{"compound": "O6 Sn1 Ti2", "space_group": "#162", "method": "AM05", "V/N [Å³/atom]": 10.8}
{"compound": "Al4 Ir5 Mo2 Ru1", "space_group": "#139", "method": "PBEsol", "transverse wave speed cT in a polycrystalline solid [km s⁻¹]": 3.368, "Debye temperature from elastic constants [K]": 465.8}
{"compound": "BeAg2SnTe4", "space_group": "I-42m", "system": "+2.25% shear strain between [100] and [001]", "method": "HSE06", "remark": "doubtful", "calculated E_gap [eV]": 0.36}
{"compound": "cubic BaOsO₃", "system": "at 8 gigapascals", "method": "BEEF-vdW", "V/N [Å³/atom]": 12.9}
{"compound": "CaScPO", "space_group": "Pmma", "method": "r2SCANh", "V/N [Å³/atom]": 19.8}
{"compound": "I1 Ir1 Te1", "space_group": "#156", "method": "rev-vdW-DF2", "lowest Γ-point phonon frequency excluding acoustic modes (imaginary reported as negative) [cm^-1]": 114.2, "lattice thermal conductivity at 300 K, averaged over x, y and z [W/m·K]": 13.18, "lattice thermal conductivity perpendicular to the c axis at 300 K [W/m·K]": 18.89, "c-axis lattice thermal conductivity at 300 K [W/m·K]": 1.757, "mean phonon thermal conductivity κph at 300 K, excluding phonon-isotope scattering [W/m·K]": 13.33}
{"compound": "Al3 Cu1 Nb1 Ta1", "space_group": "#160", "system": "uniaxial strain ∥ [11̄00]: +2%", "method": "PET-MAD-S 1.6 (machine-learned potential)", "lowest Γ-point phonon frequency excluding acoustic modes (imaginary reported as negative) [cm^-1]": 109.3}
{"compound": "InGa2As3", "space_group": "I-4m2", "method": "PBEsol", "V/N [Å³/atom]": 24.4}
{"compound": "Li2 Mg1 Si1 Te4", "space_group": "#121", "method": "mBJ", "conduction-band effective mass [m0]": 0.47}
{"compound": "HfZrN2", "space_group": "I41/amd", "method": "r2SCAN", "formation energy per atom [eV per atom]": -1.91}
{"compound": "half-Heusler YPdSb", "system": "ε_biax = -3.6% in the (001) plane, all other strains zero", "method": "HSE06", "calculated minimum direct band gap [eV]": 1.417}
{"compound": "AgCuIn2Bi2", "space_group": "F222", "method": "PET-MAD-S 1.6 (machine-learned potential)", "bulk modulus K [GPa]": 59}